Calculated properties

Q: What does r²SCAN+rVV10 give for SrAs2 (P21/m)?
A: The Im ε_inter at ħω = 0.5 eV is 9.0, the Im ε_inter at ħω = 0.75 eV is 7.0, the Im ε_inter at ħω = 1 eV is 5.9, the Im ε_inter at ħω = 1.25 eV is 6.0, the Im ε_inter at ħω = 1.5 eV is 9.7 and the Im ε_inter at ħω = 2 eV is 11.

Q: What does r2SCAN give for In1 Rh4 Ti1 Zn2 (P4/mmm, #123)?
A: The Im ε_inter at ħω = 0.5 eV is 32, the Im ε_inter at ħω = 0.75 eV is 30, the Im ε_inter at ħω = 1 eV is 29, the Im ε_inter at ħω = 1.25 eV is 25, the Im ε_inter at ħω = 1.5 eV is 21 and the Im ε_inter at ħω = 2 eV is 25.

Task: estimate the r2SCAN result for Al3 Au1 Ni1 Pt1 Zr3 (P-6, #174).
Answer: Im ε_inter at ħω = 0.5 eV 51, Im ε_inter at ħω = 0.75 eV 42, Im ε_inter at ħω = 1 eV 43, Im ε_inter at ħω = 1.25 eV 39, Im ε_inter at ħω = 1.5 eV 30 and Im ε_inter at ħω = 2 eV 24

Q: What does r2SCAN give for Mo5 Ta4 (I4/mmm, #139)?
A: The Im ε_inter at ħω = 0.5 eV is 80, the Im ε_inter at ħω = 0.75 eV is 66, the Im ε_inter at ħω = 1 eV is 40, the Im ε_inter at ħω = 1.25 eV is 32, the Im ε_inter at ħω = 1.5 eV is 28 and the Im ε_inter at ħω = 2 eV is 24.

Q: What does r2SCAN give for Ag3Ga2Sn (Cmcm)?
A: The Im ε_inter at ħω = 3 eV is 9.2 and the Im ε_inter at ħω = 5 eV is 3.7.

Q: What does r2SCAN give for Au7 Mg1 Sr2 (P-4m2, #115)?
A: The Im ε_inter at ħω = 3 eV is 6.4 and the Im ε_inter at ħω = 5 eV is 5.4.

Task: estimate the r2SCAN result for Pd1 Sr4 (Pm-3m, #221).
Answer: Im ε_inter at ħω = 0.5 eV 44, Im ε_inter at ħω = 0.75 eV 33, Im ε_inter at ħω = 1 eV 31, Im ε_inter at ħω = 1.25 eV 22, Im ε_inter at ħω = 1.5 eV 13 and Im ε_inter at ħω = 2 eV 4.4

Q: What does r2SCAN give for Li1 Mg1 Sn2 Sr1 (I-4m2, #119)?
A: The Im ε_inter at ħω = 0.5 eV is 7.9, the Im ε_inter at ħω = 0.75 eV is 4.4, the Im ε_inter at ħω = 1 eV is 4.3, the Im ε_inter at ħω = 1.25 eV is 7.9, the Im ε_inter at ħω = 1.5 eV is 12 and the Im ε_inter at ħω = 2 eV is 19.

Q: What does r2SCAN give for Ga4 In3 (I4/mmm, #139)?
A: The Im ε_inter at ħω = 3 eV is 4.3 and the Im ε_inter at ħω = 5 eV is 0.91.

Q: What does r2SCAN give for Cu2 O4 Sb2 Se2 Zr1 (I4/mmm, #139)?
A: The Im ε_inter at ħω = 3 eV is 9.2 and the Im ε_inter at ħω = 5 eV is 6.6.

Q: What does r2SCAN give for Ga2 Pt3 (P6_3/mmc, #194)?
A: The Im ε_inter at ħω = 3 eV is 18 and the Im ε_inter at ħω = 5 eV is 6.6.

Q: What does r2SCAN give for YAu2In3 (Pmc21)?
A: The Im ε_inter at ħω = 3 eV is 13 and the Im ε_inter at ħω = 5 eV is 4.1.

Task: estimate the r2SCAN result for C1 Hf4 N3 (Pm-3m, #221).
Answer: Im ε_inter at ħω = 0.5 eV 85, Im ε_inter at ħω = 0.75 eV 20, Im ε_inter at ħω = 1 eV 6.2, Im ε_inter at ħω = 1.25 eV 3.1, Im ε_inter at ħω = 1.5 eV 2.6 and Im ε_inter at ħω = 2 eV 2.1

Task: estimate the r2SCAN result for Mg2 Pd9 Sn1 (P4/mmm, #123).
Answer: Im ε_inter at ħω = 3 eV 11 and Im ε_inter at ħω = 5 eV 5.3

Task: estimate the r2SCAN result for Mg2RuGa3 (P63/mmc).
Answer: Im ε_inter at ħω = 0.5 eV 41, Im ε_inter at ħω = 0.75 eV 22, Im ε_inter at ħω = 1 eV 40, Im ε_inter at ħω = 1.25 eV 26, Im ε_inter at ħω = 1.5 eV 21 and Im ε_inter at ħω = 2 eV 21

Task: estimate the r2SCAN result for Al1 Ba1 Mg2 Zn4 (R-3m, #166).
Answer: Im ε_inter at ħω = 0.5 eV 59, Im ε_inter at ħω = 0.75 eV 52, Im ε_inter at ħω = 1 eV 34, Im ε_inter at ħω = 1.25 eV 24, Im ε_inter at ħω = 1.5 eV 31 and Im ε_inter at ħω = 2 eV 24